Computed values

When Fm3̄m PbTe (100) with a Fm3̄m NaI (100) overlayer, lattice match 2 is calculated with r2SCAN+rVV10, the work of separation (WoS) is 0.238 J/m², the minimum interfacial distance is 3.43 angstrom and the interface dipole (ID) is 0.0175 eV.
When Fe (110)/MoC (101̄1) is calculated with r2SCAN+rVV10, the interfacial cleavage energy is 4.33 J/m², the Wad (capped at 2γ_metal) is 4.33 J/m², the equilibrium contact angle is 58.3 degrees and the interfacial separation is 2.02 angstrom.
When Pnma CaZrO₃ (010) with a Pm3̄m KMgF₃ (100) overlayer is calculated with r2SCAN+rVV10, the work of separation (WoS) is 1.97 J/m², the minimum interfacial distance is 1.96 angstrom and the interface dipole (ID) is 0.138 eV.
We ran r2SCAN+rVV10 on P4₂/mnm SnO₂ (100) with a Fm3̄m CaF₂ (110) overlayer, lattice match 3 and found that its work of separation (WoS) is 0.797 J/m², its minimum interfacial distance is 1.99 angstrom and its interface dipole (ID) is -1.82 eV.
When Pnma LaInO₃ (100) with an I4̄2d CdSnP₂ (110) overlayer is calculated with r2SCAN+rVV10, the work of separation (WoS) is 1.21 J/m², the minimum interfacial distance is 2.08 angstrom and the interface dipole (ID) is 0.798 eV.
We ran r2SCAN+rVV10 on P4̄m2 HgCdTe₂ (100) [zincblende (110)] with a Fm3̄m PbF₂ (110) overlayer and found that its work of separation (WoS) is 0.249 J/m², its minimum interfacial distance is 2.23 angstrom and its interface dipole (ID) is -0.782 eV.
When Pm3̄m SrTiO₃ (110) with a F4̄3m GaAs (110) overlayer is calculated with r2SCAN+rVV10, the work of separation (WoS) is 1.17 J/m², the minimum interfacial distance is 1.96 angstrom and the interface dipole (ID) is 1.12 eV.
When F4̄3m ZnS (110) with a Fm3̄m LaS (100) overlayer is calculated with r2SCAN+rVV10 (remark: this method failed a lab check: work of separation), the work of separation (WoS) is 0.770 J/m².